First-principles data

Calculations on Hf2Hg (I4/mmm) (at the r2SCAN equilibrium geometry) with r2SCAN + Boltzmann transport with a constant mean free path (remark: this method missed its lab check; the lattice has imaginary phonons at 295 K in one or more functionals; the mean Hall coefficient's sign depends on the scattering that is assumed) yield a low-field ordinary Hall constant at 295 K for a field applied along the a direction (positive if hole-like) of 1.04 ×10⁻¹⁰ m³/C, an ordinary Hall coefficient R0 in the low-field limit (T = 295 K, H ∥ c, negative for electrons) of -0.097 ×10⁻¹⁰ m³/C and a directionally averaged low-field Hall coefficient R0 at T = 295 K of 0.662 ×10⁻¹⁰ m³/C.
Calculations on the O_i-Ge_Si complex in α-quartz SiO2 (P3221) (defect charge +2, C1 point symmetry) with RPBE at r2SCAN's lattice yield an O-O bond distance at the defect site of 1.244 Å.